DFT results

* reaction SiF* → F* + Si* on Si-terminated ZrSi2(021) (axes c < a < b): r2SCAN+rVV10//rev-vdW-DF2 (remark: not checked against measurements) reaction energy at infinite separation of the adsorbed species 0.00 eV
* the reaction O2* → 2 O* on Hf/N-terminated HfN(100): optB88-vdW//rev-vdW-DF2 (remark: not checked against measurements) reaction energy at infinite separation of the adsorbed species -3.21 eV
* CH3CH(CH3)NC(CH)NCH(CH3)CH3* → CH3CH(CH3)NC(C)NCH(CH3)CH3* + H* on Co/Si-terminated CoSi2(110): rev-vdW-DF2 (remark: not checked against measurements) reaction energy at infinite separation of the adsorbed species -0.02 eV
* the reaction H2* → 2 H* on Al-terminated Al3Ta(110) precovered with 17.2 Al per nm², 1.4 nm² cell: RPBE//rev-vdW-DF2 (remark: not checked against measurements; a stray imaginary mode, so a lower structure may lie near) reaction energy at infinite separation of the adsorbed species 0.26 eV
* the reaction CH3OH* → CH2OH* + H* on Ir(211) precovered with 1.6 acac per nm², 1.82 nm² cell, acac: acetylacetonate: r2SCAN+rVV10//rev-vdW-DF2 (remark: not checked against measurements; the layer has a lower arrangement that the search missed; the search may have missed a lower arrangement of the layer) reaction energy at infinite separation of the adsorbed species -0.66 eV
* hexagonal wurtzite ZnO(0001) surface hydroxylated with 5.6 bridge-bonded OH per nm², reaction O-H* + O-InMe2* → (O)2InMe* + CH4 (later ligand exchange; following O-H* + InMe3 → O-InMe2* + CH4; the grafted In is bonded to one O and one OH of the surface), 1.08 nm² cell: RPBE//r2SCAN+rVV10 (remark: not checked against measurements; may be largely strain; the polar slab has an unscreened field) reaction energy to the separated products 0.07 eV, E_rxn, adsorbed final state, no desorption 0.26 eV, E_des of the gaseous product -0.19 eV
* CHNH* fragmentation step giving CH* + NH* on a RuAl(110) slab with an Al/Ru mixed termination: optB88-vdW//rev-vdW-DF2 (remark: not checked against measurements) reaction energy at infinite separation of the adsorbed species -0.54 eV
* SiBrI* dissociation to SiBr* and I* on Mo/Si-terminated t-MoSi2(110): optB88-vdW//rev-vdW-DF2 (remark: not checked against measurements) reaction energy at infinite separation of the adsorbed species -0.11 eV
* decomposition of surface-bound HCHO to surface-bound HCO and H on Mo(110) with 3.6 coadsorbed PF3 per nm², 1.12 nm² cell: rev-vdW-DF2 (remark: not checked against measurements) reaction energy at infinite separation of the adsorbed species -0.41 eV
* dissociation step *CCHC(O)O → *CHC + *CO2 on the (111) facet of Pt: RPBE//rev-vdW-DF2 (remark: not checked against measurements) reaction energy at infinite separation of the adsorbed species -0.09 eV
* reaction Al(CH2CHCH2)(N(CH3)2)2* → Al(N(CH3)2)2* + CH2CHCH2* on Al-terminated Ni2Al3(10-11): optB88-vdW//rev-vdW-DF2 (remark: this method puts whole depositions too far uphill) reaction energy at infinite separation of the adsorbed species -0.42 eV
* the reaction Al(N(CH3)2)(dmap)* → Al(dmap)* + N(CH3)2* on Al-terminated NiAl(100), dmap: 1-dimethylamino-2-propoxide: RPBE//rev-vdW-DF2 (remark: this method puts whole depositions too far uphill) reaction energy at infinite separation of the adsorbed species -0.37 eV
* alpha-cristobalite SiO2 (101) surface, single silanol coverage 4.9 /nm², reaction O-AlEt2* + O3 → O-AlEt(OOOEt)* (oxidant's insertion; following O-H* + AlEt3 → O-AlEt2* + C2H6; the grafted Al is bonded to one O and one OH of the surface), 1.63 nm² cell: RPBE//r2SCAN+rVV10 (remark: not checked against measurements) reaction energy relative to the separated reactants -2.89 eV, reaction energy relative to the separated reactants, product at the best site found -3.06 eV
* reaction Al(iPr-amd)* → Al* + iPr-amd* on Al/Cu-terminated θ-CuAl2(101), iPr-amd: N,N'-diisopropylacetamidinate: r2SCAN+rVV10//rev-vdW-DF2 (remark: this method puts whole depositions too far uphill) reaction energy at infinite separation of the adsorbed species 0.01 eV
* CHCHCHC* + O* → CCHCHC* + OH* on Rh(100): optB88-vdW//rev-vdW-DF2 (remark: not checked against measurements) reaction energy at infinite separation of the adsorbed species -0.39 eV
* SiIOH* → SiOH* + I* on the Si-terminated Mo5Si3(110) surface: r2SCAN+rVV10//rev-vdW-DF2 (remark: not checked against measurements) reaction energy at infinite separation of the adsorbed species -0.68 eV